Relaxed structures from a DFT study of Sn at the coincidence interface of Ir(111) with β-Si3N4(0001)

They can include metastable forms and reference structures, such as a clean host or a free molecule. Learned potentials proposed many of the starting structures, and made any amorphous part.

A slab (Ir125N96Si72Sn), relaxed in r2SCAN with the first 67 atoms held:
294
Lattice="13.5935 0 0 -6.7967 11.7723 0 0 0 34.08" pbc="T T F"
N 4.512 0.007 15.265
N 11.263 1.143 15.309
N 2.021 1.412 15.267
N 6.974 1.462 15.267
Si 5.238 1.579 15.294
N 4.63 4.959 15.343
N 0.153 5.286 15.309
N 8.916 5.365 15.309
N -2.256 8.92 15.267
N 1.944 9.202 15.343
N 6.962 9.406 15.343
Si -1.286 10.365 15.294
Si -4.009 11.622 15.294
Si -1.24 2.526 15.41
Si 9.57 3.73 15.41
Si -1.59 5.539 15.41
Si 5.612 6.444 15.424
Si 2.74 7.608 15.424
Si 5.184 9.514 15.424
N 11.308 3.931 15.517
N 4.512 7.856 15.495
Si 10.638 0.276 16.682
Si 7.883 1.437 16.733
Si 1.588 2.211 16.733
N 4.718 2.366 16.71
N 2.419 3.825 16.675
Si 4.221 4.007 16.731
Si 1.216 5.178 16.682
Si 8.479 6.34 16.682
N 6.784 6.451 16.665
N 2.16 6.59 16.665
N -4.545 8.058 16.675
Si -2.731 8.146 16.733
Si 7.99 9.528 16.731
Si 1.325 10.032 16.731
N -0.345 10.422 16.71
N 4.593 10.525 16.665
N -4.431 10.778 16.71
N 2.068 11.683 16.675
N -0.155 2.509 16.801
N 9.012 2.798 16.801
N -2.118 6.487 16.801
Ir 4.514 1.592 18.641
Ir 10.074 1.666 18.585
Ir 0.295 3.995 18.585
Ir 9.963 6.134 18.585
Ir -3.658 10.989 18.641
Ir -0.913 10.986 18.641
Ir -0.835 1.588 18.661
Ir 8.554 3.848 18.661
Ir 7.115 6.255 18.73
Ir -0.98 6.359 18.661
Ir 1.825 6.401 18.73
Ir 4.596 10.91 18.73
Ir 11.308 3.931 18.84
Ir 3.032 3.961 18.783
Ir 5.827 3.951 18.783
Ir 8.624 8.521 18.783
Ir 0.473 8.669 18.783
Ir 7.236 10.947 18.783
Ir 1.879 11.084 18.783
Ir 1.815 1.53 18.889
Ir 7.179 1.582 18.889
Ir 4.49 6.31 18.857
Ir 3.184 8.647 18.857
Ir 5.862 8.61 18.857
Ir -2.255 8.682 18.889
N 4.512 0.007 6.502
N 11.309 3.932 6.52
N 4.512 7.856 6.52
N 11.292 1.085 6.722
N 2.058 1.45 6.714
N 6.988 1.412 6.714
N 4.493 5.014 6.718
N 0.189 5.34 6.722
N 8.852 5.369 6.722
N -2.306 8.933 6.714
N 2.061 9.293 6.718
N 6.983 9.26 6.718
Si 2.811 0.054 6.942
Si 5.403 1.458 6.942
Si -1.474 10.284 6.942
Si 12.12 2.437 6.958
Si 9.609 3.977 6.958
Si -1.396 5.382 6.958
Si 5.325 6.362 6.957
Si 2.812 7.899 6.957
Si 5.399 9.306 6.957
N 9.045 0.006 8.084
Si 10.8 0.193 8.063
Si 8.006 1.433 8.056
Si 1.531 2.321 8.056
N 4.709 2.466 8.14
N 2.246 3.934 8.084
Si 4.002 4.121 8.058
Si 1.207 5.36 8.063
Si 8.326 6.241 8.063
N 9.041 7.855 8.084
Si -2.797 8.041 8.056
Si 8.001 9.281 8.058
Si 1.533 10.165 8.058
N -0.254 10.38 8.14
N -4.512 10.722 8.14
N -0.256 2.537 8.157
N 9.087 2.872 8.157
N -2.091 6.386 8.157
N 6.541 6.459 8.158
N 2.288 6.797 8.158
N 4.707 10.311 8.158
N 4.512 0.007 9.529
N 11.335 1.014 9.582
N 1.974 1.448 9.572
N 7.029 1.486 9.571
Si 5.262 1.638 9.603
Si -1.248 2.469 9.625
Si 9.524 3.765 9.625
N 11.309 3.932 9.559
N 4.535 4.943 9.579
N 0.229 5.413 9.582
N 8.77 5.368 9.582
Si -1.536 5.561 9.625
Si 5.549 6.394 9.625
Si 2.728 7.689 9.625
N 4.512 7.856 9.558
N -2.263 8.861 9.571
N 1.979 9.292 9.579
N 7.023 9.332 9.579
Si 5.26 9.484 9.625
Si -1.247 10.315 9.603
Si -4.072 11.614 9.603
N 9.046 0.005 11.026
Si 10.808 0.187 11.016
Si 8.009 1.441 11.006
Si 1.522 2.319 11.006
N -0.25 2.49 11.048
N 4.749 2.501 11.02
N 9.043 2.891 11.048
N 2.247 3.935 11.026
Si 4.01 4.12 11.016
Si 1.208 5.371 11.016
Si 8.316 6.237 11.016
N -2.053 6.414 11.048
N 6.547 6.411 11.047
N 2.244 6.816 11.047
N 9.04 7.854 11.026
Si -2.791 8.035 11.006
Si 7.998 9.289 11.016
Si 1.528 10.158 11.016
N -0.244 10.328 11.02
N 4.746 10.34 11.047
N -4.562 10.738 11.02
N 4.512 0.007 12.428
N 2 1.444 12.445
N 7.012 1.465 12.445
N -2.272 8.886 12.445
N 11.325 1.044 12.459
Si 5.239 1.629 12.451
Si -1.246 2.493 12.494
Si 9.543 3.751 12.494
N 11.309 3.932 12.508
N 4.529 4.974 12.465
N 0.208 5.39 12.459
N 8.799 5.361 12.459
Si -1.558 5.551 12.494
Si 5.557 6.423 12.495
Si 2.749 7.667 12.495
N 4.512 7.856 12.501
N 2.008 9.281 12.465
N 6.999 9.311 12.465
Si 5.23 9.477 12.495
Si -1.243 10.34 12.451
Si -4.052 11.598 12.451
Si 10.815 0.194 13.895
Si 8.011 1.446 13.879
Si 1.517 2.318 13.879
N -0.255 2.485 13.935
N 4.743 2.499 13.879
N 9.041 2.897 13.935
N 2.251 3.941 13.936
Si 4.031 4.121 13.905
Si 1.199 5.372 13.895
Si 8.319 6.228 13.895
N -2.047 6.413 13.935
N 6.559 6.425 13.922
N 2.25 6.797 13.922
N 9.033 7.855 13.936
Si -2.789 8.03 13.879
Si 7.987 9.306 13.905
Si 1.518 10.139 13.905
N -0.243 10.334 13.879
N 4.727 10.344 13.922
N -4.558 10.734 13.879
N 2.252 11.771 13.936
Ir 11.319 0.818 20.843
Ir 0.404 5.488 20.844
Ir 8.613 5.479 20.846
Ir 0.426 0.785 20.999
Ir 3.197 0.764 20.953
Ir 5.828 0.762 20.952
Ir 8.604 0.816 21.019
Ir -0.929 3.137 21.003
Ir 1.762 3.138 21.018
Ir 4.484 3.137 20.955
Ir 9.95 3.147 21.006
Ir 7.234 3.151 20.998
Ir -2.278 5.497 21.001
Ir 3.112 5.494 20.971
Ir 5.867 5.467 20.982
Ir -3.622 7.826 21.02
Ir -0.918 7.84 20.997
Ir 7.25 7.818 20.97
Ir 1.772 7.871 20.982
Ir 4.511 7.852 21.019
Ir -4.984 10.188 20.956
Ir 0.443 10.232 20.955
Ir 3.172 10.242 20.972
Ir 5.901 10.216 20.985
Ir -2.286 10.258 20.951
Ir 1.791 -0.001 23.209
Ir 4.512 0.001 23.216
Ir 7.23 0.009 23.178
Ir 0.423 2.352 23.201
Ir 3.15 2.356 23.177
Ir 5.875 2.365 23.19
Ir 8.592 2.371 23.204
Ir 11.298 2.354 23.181
Ir -0.917 4.708 23.183
Ir 1.794 4.72 23.188
Ir 4.5 4.706 23.186
Ir 7.221 4.724 23.196
Ir 9.95 4.72 23.185
Ir -2.273 7.06 23.204
Ir 0.45 7.069 23.196
Ir 3.143 7.076 23.193
Ir 5.87 7.054 23.193
Ir 8.582 7.054 23.182
Ir -3.636 9.418 23.175
Ir -0.921 9.421 23.195
Ir 1.796 9.436 23.186
Ir 4.528 9.427 23.193
Ir 7.243 9.412 23.183
Ir 3.159 11.771 23.189
Ir 5.865 11.764 23.194
Ir 1.792 1.56 25.43
Ir 4.512 1.575 25.369
Ir 7.226 1.577 25.413
Ir 9.954 1.579 25.393
Ir 12.662 1.574 25.383
Ir 0.43 3.923 25.393
Ir 3.141 3.921 25.397
Ir 5.87 3.928 25.401
Ir 8.59 3.933 25.4
Ir 11.311 3.926 25.405
Ir -0.921 6.28 25.4
Ir 1.789 6.28 25.401
Ir 4.511 6.282 25.399
Ir 7.237 6.282 25.405
Ir 9.953 6.28 25.394
Ir -2.283 8.644 25.415
Ir 0.435 8.637 25.398
Ir 3.155 8.64 25.398
Ir 5.88 8.642 25.404
Ir 8.598 8.618 25.371
Ir -3.647 10.993 25.413
Ir -0.93 11 25.393
Ir 1.797 11.002 25.392
Ir 4.521 11 25.405
Ir 7.237 10.996 25.419
Ir 0.409 0.803 27.633
Ir 3.183 0.8 27.625
Ir 5.874 0.787 27.573
Ir 8.591 0.794 27.572
Ir 11.301 0.788 27.571
Ir -0.929 3.146 27.572
Ir 4.515 3.146 27.556
Ir 7.232 3.145 27.577
Ir 9.952 3.148 27.576
Ir 1.788 3.164 27.578
Ir -2.284 5.491 27.574
Ir 0.437 5.499 27.574
Ir 3.152 5.501 27.567
Ir 5.872 5.494 27.572
Ir 8.592 5.498 27.574
Ir -3.637 7.847 27.568
Ir 4.512 7.849 27.575
Ir 7.232 7.846 27.563
Ir -0.923 7.852 27.577
Ir 1.791 7.851 27.572
Ir -5.004 10.177 27.605
Ir -2.262 10.198 27.587
Ir 0.442 10.205 27.558
Ir 3.153 10.208 27.567
Ir 5.853 10.196 27.583
Sn -4.999 11.763 29.797

A slab (Ir124N96Si72Sn), relaxed in r2SCAN with the first 67 atoms held:
293
Lattice="13.5935 0 0 -6.7967 11.7723 0 0 0 34.08" pbc="T T F"
N 4.512 0.007 15.265
N 11.263 1.143 15.309
N 2.021 1.412 15.267
N 6.974 1.462 15.267
Si 5.238 1.579 15.294
N 4.63 4.959 15.343
N 0.153 5.286 15.309
N 8.916 5.365 15.309
N -2.256 8.92 15.267
N 1.944 9.202 15.343
N 6.962 9.406 15.343
Si -1.286 10.365 15.294
Si -4.009 11.622 15.294
Si -1.24 2.526 15.41
Si 9.57 3.73 15.41
Si -1.59 5.539 15.41
Si 5.612 6.444 15.424
Si 2.74 7.608 15.424
Si 5.184 9.514 15.424
N 11.308 3.931 15.517
N 4.512 7.856 15.495
Si 10.638 0.276 16.682
Si 7.883 1.437 16.733
Si 1.588 2.211 16.733
N 4.718 2.366 16.71
N 2.419 3.825 16.675
Si 4.221 4.007 16.731
Si 1.216 5.178 16.682
Si 8.479 6.34 16.682
N 6.784 6.451 16.665
N 2.16 6.59 16.665
N -4.545 8.058 16.675
Si -2.731 8.146 16.733
Si 7.99 9.528 16.731
Si 1.325 10.032 16.731
N -0.345 10.422 16.71
N 4.593 10.525 16.665
N -4.431 10.778 16.71
N 2.068 11.683 16.675
N -0.155 2.509 16.801
N 9.012 2.798 16.801
N -2.118 6.487 16.801
Ir 4.514 1.592 18.641
Ir 10.074 1.666 18.585
Ir 0.295 3.995 18.585
Ir 9.963 6.134 18.585
Ir -3.658 10.989 18.641
Ir -0.913 10.986 18.641
Ir -0.835 1.588 18.661
Ir 8.554 3.848 18.661
Ir 7.115 6.255 18.73
Ir -0.98 6.359 18.661
Ir 1.825 6.401 18.73
Ir 4.596 10.91 18.73
Ir 11.308 3.931 18.84
Ir 3.032 3.961 18.783
Ir 5.827 3.951 18.783
Ir 8.624 8.521 18.783
Ir 0.473 8.669 18.783
Ir 7.236 10.947 18.783
Ir 1.879 11.084 18.783
Ir 1.815 1.53 18.889
Ir 7.179 1.582 18.889
Ir 4.49 6.31 18.857
Ir 3.184 8.647 18.857
Ir 5.862 8.61 18.857
Ir -2.255 8.682 18.889
N 4.512 0.007 6.501
N 11.309 3.932 6.519
N 4.512 7.856 6.519
N 11.292 1.085 6.721
N 2.057 1.45 6.713
N 6.988 1.412 6.713
N 4.493 5.014 6.718
N 0.189 5.34 6.721
N 8.852 5.369 6.721
N -2.307 8.933 6.713
N 2.061 9.293 6.718
N 6.983 9.26 6.718
Si 2.811 0.054 6.941
Si 5.403 1.458 6.941
Si -1.474 10.283 6.941
Si 12.12 2.436 6.957
Si 9.608 3.977 6.957
Si -1.395 5.381 6.957
Si 5.325 6.362 6.957
Si 2.812 7.899 6.957
Si 5.399 9.306 6.956
N 9.045 0.006 8.084
Si 10.8 0.193 8.062
Si 8.006 1.433 8.055
Si 1.531 2.321 8.055
N 4.71 2.466 8.139
N 2.247 3.933 8.084
Si 4.002 4.121 8.058
Si 1.207 5.36 8.062
Si 8.326 6.242 8.062
N 9.041 7.855 8.084
Si -2.798 8.041 8.055
Si 8.001 9.281 8.058
Si 1.533 10.165 8.058
N -0.255 10.38 8.139
N -4.513 10.722 8.139
N -0.256 2.537 8.156
N 9.087 2.872 8.156
N -2.091 6.386 8.156
N 6.541 6.459 8.157
N 2.288 6.797 8.157
N 4.707 10.311 8.157
N 4.512 0.007 9.528
N 11.335 1.014 9.581
N 1.973 1.447 9.571
N 7.028 1.486 9.571
Si 5.262 1.638 9.603
Si -1.248 2.469 9.624
Si 9.523 3.765 9.624
N 11.309 3.932 9.559
N 4.535 4.943 9.578
N 0.229 5.413 9.581
N 8.769 5.368 9.581
Si -1.536 5.561 9.624
Si 5.549 6.394 9.624
Si 2.728 7.689 9.624
N 4.512 7.856 9.558
N -2.262 8.861 9.571
N 1.978 9.292 9.578
N 7.023 9.332 9.578
Si 5.26 9.484 9.624
Si -1.247 10.315 9.602
Si -4.072 11.614 9.602
N 9.046 0.005 11.025
Si 10.808 0.187 11.015
Si 8.008 1.441 11.005
Si 1.522 2.319 11.005
N -0.251 2.49 11.048
N 4.749 2.501 11.02
N 9.043 2.891 11.048
N 2.247 3.935 11.025
Si 4.01 4.12 11.015
Si 1.208 5.37 11.015
Si 8.316 6.237 11.015
N -2.054 6.414 11.048
N 6.546 6.411 11.046
N 2.244 6.816 11.046
N 9.04 7.854 11.025
Si -2.792 8.035 11.005
Si 7.998 9.288 11.015
Si 1.528 10.158 11.015
N -0.244 10.328 11.02
N 4.746 10.34 11.046
N -4.562 10.738 11.02
N 4.512 0.007 12.428
N 2 1.444 12.444
N 7.012 1.465 12.444
N -2.273 8.886 12.444
N 11.325 1.044 12.458
Si 5.238 1.629 12.451
Si -1.246 2.493 12.494
Si 9.543 3.751 12.494
N 11.309 3.932 12.507
N 4.529 4.974 12.465
N 0.208 5.39 12.458
N 8.799 5.361 12.458
Si -1.558 5.551 12.494
Si 5.557 6.423 12.495
Si 2.749 7.667 12.495
N 4.512 7.856 12.5
N 2.008 9.281 12.465
N 6.999 9.311 12.464
Si 5.23 9.477 12.495
Si -1.244 10.34 12.451
Si -4.052 11.598 12.451
Si 10.815 0.194 13.895
Si 8.011 1.446 13.879
Si 1.517 2.318 13.879
N -0.255 2.484 13.935
N 4.743 2.499 13.878
N 9.041 2.897 13.935
N 2.251 3.941 13.936
Si 4.031 4.121 13.905
Si 1.199 5.372 13.895
Si 8.319 6.228 13.895
N -2.047 6.413 13.935
N 6.559 6.425 13.922
N 2.25 6.797 13.922
N 9.033 7.855 13.935
Si -2.789 8.03 13.879
Si 7.987 9.307 13.905
Si 1.518 10.139 13.905
N -0.243 10.334 13.878
N 4.727 10.344 13.922
N -4.558 10.734 13.878
N 2.252 11.771 13.936
Ir 11.317 0.82 20.841
Ir 0.403 5.487 20.843
Ir 8.611 5.476 20.843
Ir 3.198 0.766 20.949
Ir 0.421 0.79 20.995
Ir 5.827 0.762 20.95
Ir 8.602 0.817 21.021
Ir -0.928 3.135 21.003
Ir 1.763 3.137 21.028
Ir 4.482 3.134 20.955
Ir 9.947 3.145 21.001
Ir 7.238 3.153 20.992
Ir -2.275 5.49 21.012
Ir 3.109 5.492 20.97
Ir 5.86 5.463 20.99
Ir -3.624 7.825 21.017
Ir -0.918 7.841 20.994
Ir 7.253 7.819 20.968
Ir 1.772 7.87 20.983
Ir 4.511 7.852 21.017
Ir -4.986 10.193 20.965
Ir 0.444 10.232 20.954
Ir 3.17 10.243 20.971
Ir 5.898 10.217 20.983
Ir -2.285 10.257 20.952
Ir 4.51 0.007 23.217
Ir 7.23 0.01 23.176
Ir 9.955 0 23.186
Ir 0.422 2.352 23.211
Ir 3.148 2.354 23.188
Ir 5.865 2.364 23.195
Ir 8.59 2.372 23.202
Ir 11.306 2.353 23.185
Ir -0.923 4.716 23.176
Ir 1.793 4.721 23.198
Ir 4.506 4.713 23.175
Ir 7.222 4.724 23.193
Ir 9.944 4.719 23.184
Ir -2.275 7.062 23.201
Ir 0.45 7.067 23.195
Ir 3.141 7.072 23.193
Ir 5.87 7.057 23.191
Ir 8.582 7.064 23.189
Ir -3.637 9.416 23.177
Ir -0.922 9.421 23.195
Ir 1.795 9.437 23.183
Ir 4.526 9.426 23.193
Ir 7.239 9.412 23.185
Ir -5.006 11.766 23.19
Ir 5.869 11.765 23.195
Ir 1.79 1.58 25.427
Ir 4.494 1.579 25.404
Ir 7.227 1.579 25.406
Ir 9.952 1.581 25.387
Ir 12.676 1.58 25.416
Ir 0.432 3.923 25.404
Ir 3.135 3.921 25.406
Ir 5.868 3.934 25.393
Ir 8.587 3.934 25.394
Ir 11.308 3.931 25.397
Ir -0.924 6.277 25.397
Ir 1.787 6.268 25.421
Ir 4.51 6.279 25.396
Ir 7.232 6.278 25.402
Ir 9.953 6.277 25.391
Ir -2.284 8.635 25.407
Ir 0.435 8.636 25.395
Ir 3.152 8.638 25.396
Ir 5.876 8.634 25.396
Ir 8.595 8.633 25.395
Ir -3.643 10.988 25.385
Ir -0.925 11.001 25.384
Ir 1.796 11.002 25.391
Ir 4.513 11 25.398
Ir 7.233 10.992 25.397
Ir 0.389 0.739 27.591
Ir 3.198 0.74 27.587
Ir 5.872 0.782 27.58
Ir 8.588 0.786 27.567
Ir 11.299 0.782 27.577
Ir -0.998 3.131 27.587
Ir 4.573 3.131 27.572
Ir 7.244 3.145 27.575
Ir 9.935 3.148 27.573
Ir -2.283 5.488 27.572
Ir 0.414 5.549 27.584
Ir 5.867 5.489 27.571
Ir 8.589 5.506 27.57
Ir 3.174 5.555 27.575
Ir -3.645 7.845 27.568
Ir 7.236 7.842 27.562
Ir -0.937 7.866 27.574
Ir 1.787 7.856 27.576
Ir 4.523 7.864 27.57
Ir -5.007 10.21 27.556
Ir -2.277 10.197 27.573
Ir 0.444 10.21 27.55
Ir 3.145 10.213 27.559
Ir 5.866 10.196 27.57
Sn 1.791 3.138 28.049

A slab (Ir125N96Si72Sn), relaxed in r2SCAN with the first 67 atoms held:
294
Lattice="13.5935 0 0 -6.7967 11.7723 0 0 0 34.08" pbc="T T F"
N 4.512 0.007 15.265
N 11.263 1.143 15.309
N 2.021 1.412 15.267
N 6.974 1.462 15.267
Si 5.238 1.579 15.294
N 4.63 4.959 15.343
N 0.153 5.286 15.309
N 8.916 5.365 15.309
N -2.256 8.92 15.267
N 1.944 9.202 15.343
N 6.962 9.406 15.343
Si -1.286 10.365 15.294
Si -4.009 11.622 15.294
Si -1.24 2.526 15.41
Si 9.57 3.73 15.41
Si -1.59 5.539 15.41
Si 5.612 6.444 15.424
Si 2.74 7.608 15.424
Si 5.184 9.514 15.424
N 11.308 3.931 15.517
N 4.512 7.856 15.495
Si 10.638 0.276 16.682
Si 7.883 1.437 16.733
Si 1.588 2.211 16.733
N 4.718 2.366 16.71
N 2.419 3.825 16.675
Si 4.221 4.007 16.731
Si 1.216 5.178 16.682
Si 8.479 6.34 16.682
N 6.784 6.451 16.665
N 2.16 6.59 16.665
N -4.545 8.058 16.675
Si -2.731 8.146 16.733
Si 7.99 9.528 16.731
Si 1.325 10.032 16.731
N -0.345 10.422 16.71
N 4.593 10.525 16.665
N -4.431 10.778 16.71
N 2.068 11.683 16.675
N -0.155 2.509 16.801
N 9.012 2.798 16.801
N -2.118 6.487 16.801
Ir 4.514 1.592 18.641
Ir 10.074 1.666 18.585
Ir 0.295 3.995 18.585
Ir 9.963 6.134 18.585
Ir -3.658 10.989 18.641
Ir -0.913 10.986 18.641
Ir -0.835 1.588 18.661
Ir 8.554 3.848 18.661
Ir 7.115 6.255 18.73
Ir -0.98 6.359 18.661
Ir 1.825 6.401 18.73
Ir 4.596 10.91 18.73
Ir 11.308 3.931 18.84
Ir 3.032 3.961 18.783
Ir 5.827 3.951 18.783
Ir 8.624 8.521 18.783
Ir 0.473 8.669 18.783
Ir 7.236 10.947 18.783
Ir 1.879 11.084 18.783
Ir 1.815 1.53 18.889
Ir 7.179 1.582 18.889
Ir 4.49 6.31 18.857
Ir 3.184 8.647 18.857
Ir 5.862 8.61 18.857
Ir -2.255 8.682 18.889
Sn 3.412 3.12 5.309
N 4.528 0.014 6.495
N 11.292 3.936 6.518
N 4.484 7.82 6.515
Si 5.328 1.759 6.639
N 11.294 1.083 6.715
N 2.168 1.532 6.697
N 6.954 1.51 6.711
N 4.457 4.946 6.728
N 0.176 5.336 6.722
N 8.837 5.371 6.713
N -2.288 8.944 6.727
N 6.956 9.236 6.71
N 2.054 9.306 6.713
Si 2.892 0.065 6.941
Si 12.101 2.443 6.957
Si 9.58 3.969 6.955
Si -1.413 5.383 6.96
Si 5.285 6.331 6.959
Si 2.783 7.905 6.956
Si 5.374 9.285 6.959
Si -1.487 10.324 6.951
Si 7.953 1.437 8.023
Si 7.988 9.293 8.043
N 9.031 0.015 8.07
Si 10.777 0.197 8.054
Si 1.528 2.338 8.083
N -0.251 2.527 8.144
N 2.252 3.948 8.052
Si 1.189 5.38 8.066
Si 8.319 6.242 8.055
N 6.507 6.426 8.145
N 9.028 7.865 8.075
Si -2.798 8.055 8.052
Si 1.516 10.182 8.056
N 4.691 10.307 8.149
N -0.256 10.386 8.146
N -4.565 10.777 8.113
N 4.725 2.504 8.189
N 9.087 2.87 8.161
Si 4.029 4.098 8.172
N -2.099 6.388 8.159
N 2.281 6.799 8.158
N 4.494 0.004 9.53
N 11.334 1.011 9.575
N 1.966 1.455 9.564
N 7.025 1.473 9.572
Si 5.267 1.636 9.569
Si -1.253 2.464 9.624
Si 9.518 3.761 9.618
N 11.312 3.929 9.555
N 4.523 4.978 9.617
N 0.227 5.412 9.581
N 8.765 5.373 9.576
Si -1.544 5.561 9.625
Si 5.545 6.418 9.639
Si 2.721 7.702 9.628
N 4.507 7.867 9.555
N -2.274 8.867 9.573
N 1.974 9.298 9.575
N 7.017 9.335 9.569
Si 5.255 9.497 9.62
Si -1.253 10.324 9.6
Si -4.073 11.616 9.6
N 9.046 0.005 11.024
Si 10.803 0.19 11.013
Si 8.002 1.44 10.996
Si 1.519 2.321 11.009
N -0.252 2.489 11.044
N 4.753 2.497 11.021
N 9.042 2.892 11.046
N 2.249 3.937 11.014
Si 4.018 4.108 11.042
Si 1.209 5.375 11.017
Si 8.319 6.24 11.014
N -2.056 6.415 11.048
N 6.548 6.423 11.049
N 2.24 6.821 11.045
N 9.036 7.858 11.022
Si -2.794 8.039 11.005
Si 7.993 9.29 11.011
Si 1.522 10.162 11.014
N -0.248 10.328 11.02
N 4.745 10.344 11.045
N -4.575 10.744 11.013
N 4.51 0.006 12.429
N 1.999 1.444 12.441
N 7.013 1.463 12.444
Si 5.241 1.629 12.447
N -2.276 8.887 12.445
Si -4.051 11.597 12.448
N 11.324 1.045 12.456
Si -1.249 2.493 12.494
Si 9.541 3.75 12.491
N 11.308 3.932 12.504
N 4.531 4.975 12.476
N 0.208 5.389 12.457
N 8.799 5.363 12.456
Si -1.56 5.551 12.494
Si 5.556 6.427 12.501
Si 2.746 7.671 12.497
N 4.51 7.857 12.497
N 2.006 9.283 12.463
N 6.997 9.311 12.461
Si 5.229 9.479 12.494
Si -1.245 10.341 12.451
N 9.049 -0.001 13.935
Si 10.814 0.195 13.895
Si 8.01 1.446 13.877
Si 1.516 2.318 13.879
N -0.255 2.485 13.933
N 4.743 2.497 13.879
N 9.041 2.898 13.934
N 2.251 3.94 13.932
Si 4.033 4.117 13.912
Si 1.199 5.372 13.896
Si 8.32 6.228 13.895
N -2.046 6.413 13.934
N 6.56 6.428 13.922
N 2.249 6.798 13.92
N 9.032 7.856 13.934
Si -2.789 8.031 13.879
Si 7.985 9.307 13.904
Si 1.517 10.14 13.905
N -0.243 10.333 13.878
N 4.727 10.345 13.92
N -4.56 10.735 13.876
Ir 11.317 0.819 20.843
Ir 0.402 5.488 20.844
Ir 8.612 5.476 20.844
Ir 0.422 0.787 20.996
Ir 3.198 0.765 20.951
Ir 5.828 0.762 20.952
Ir 8.602 0.818 21.021
Ir -0.931 3.138 21.004
Ir 1.761 3.139 21.019
Ir 4.485 3.137 20.956
Ir 9.947 3.147 21.004
Ir 7.237 3.155 20.995
Ir -2.28 5.496 21.004
Ir 3.112 5.494 20.971
Ir 5.866 5.467 20.984
Ir -3.624 7.824 21.019
Ir -0.919 7.839 20.997
Ir 7.251 7.818 20.971
Ir 1.772 7.871 20.983
Ir 4.512 7.851 21.019
Ir -4.985 10.186 20.954
Ir 0.443 10.232 20.955
Ir 3.17 10.243 20.972
Ir 5.899 10.217 20.985
Ir -2.286 10.257 20.953
Ir 1.79 0 23.196
Ir 4.512 0.004 23.216
Ir 7.23 0.01 23.178
Ir 9.955 0 23.189
Ir 0.422 2.351 23.202
Ir 3.148 2.354 23.179
Ir 5.868 2.363 23.196
Ir 8.59 2.372 23.204
Ir 11.302 2.353 23.187
Ir -0.919 4.71 23.184
Ir 1.793 4.722 23.189
Ir 4.499 4.708 23.186
Ir 7.22 4.724 23.196
Ir 9.947 4.721 23.185
Ir -2.274 7.06 23.203
Ir 0.448 7.07 23.196
Ir 3.141 7.076 23.193
Ir 5.869 7.054 23.192
Ir 8.581 7.063 23.19
Ir -3.639 9.419 23.178
Ir -0.921 9.421 23.196
Ir 1.794 9.436 23.186
Ir 4.525 9.426 23.194
Ir 7.242 9.414 23.186
Ir 5.866 11.763 23.195
Ir 1.79 1.571 25.412
Ir 4.505 1.573 25.39
Ir 7.226 1.579 25.413
Ir 9.951 1.581 25.392
Ir 12.664 1.573 25.403
Ir 0.426 3.929 25.391
Ir 3.142 3.928 25.394
Ir 5.87 3.931 25.4
Ir 8.588 3.934 25.403
Ir 11.308 3.929 25.403
Ir -0.922 6.282 25.403
Ir 1.787 6.282 25.404
Ir 4.509 6.283 25.402
Ir 7.234 6.279 25.404
Ir 9.952 6.278 25.393
Ir -2.28 8.639 25.412
Ir 0.434 8.637 25.4
Ir 3.153 8.64 25.401
Ir 5.873 8.637 25.402
Ir 8.596 8.63 25.395
Ir -3.64 10.988 25.39
Ir -0.925 11 25.39
Ir 1.796 11.003 25.395
Ir 4.513 10.999 25.404
Ir 7.229 10.992 25.4
Ir 0.435 0.786 27.581
Ir 3.155 0.787 27.575
Ir 5.868 0.787 27.576
Ir 8.589 0.796 27.574
Ir 11.303 0.788 27.574
Ir -0.93 3.147 27.576
Ir 1.786 3.14 27.572
Ir 4.512 3.147 27.56
Ir 7.226 3.144 27.579
Ir 9.952 3.147 27.577
Ir -2.285 5.492 27.577
Ir 0.437 5.496 27.576
Ir 3.148 5.499 27.569
Ir 5.87 5.495 27.576
Ir 8.59 5.502 27.576
Ir 7.23 7.849 27.569
Ir -3.639 7.851 27.573
Ir -0.927 7.856 27.579
Ir 1.788 7.853 27.575
Ir 4.511 7.853 27.576
Ir -5.008 10.207 27.56
Ir -2.286 10.21 27.577
Ir 0.436 10.206 27.559
Ir 3.153 10.21 27.569
Ir 5.875 10.211 27.575
